Calculated properties

formula, case, functional, remark, vertical charge transition level above the InP VBM (charge 0 → -1) [eV], ionic relaxation energy in charge state -1 after a vertical transition from charge state 0 [eV], vertical charge transition level above the InP VBM (charge -1 → 0) [eV], ionic relaxation energy in charge state 0 after a vertical transition from charge state -1 [eV], mass-weighted distortion ΔQ (0/-1) [amu^½ Å]
P vacancy near the HfO₂/InP(001) (In-terminated) interface, "at 8.0 Å into InP off interface 1, the cation-terminated InP (001) upper face bordering HfO₂, with bonds to 4 In", HSE06, one site in one model; a metastable level; this method missed its lab check; includes rebonding, 1.51, 0.57, 0.46, 0.48, 12.6